First-principles data

Calculations on the transition state in the aqueous cleavage of the Al-O bond of Al(OH)2(H2O)-OSi(OH)3 (a cluster model of a silicate of Al) by water (helped by NH3) (3 further explicit waters, etchant at 1 mol/L, hydrolysis; at this point: Al-O breaks and H transfer) with ωB97M-V/SMD//B3LYP-D4 yield a WBI of the Al–O bond to the leaving group of 0.17, an IAO partial charge of the central Al of 1.50 e and an IAO charge q(O) of the leaving atom of -0.91 e.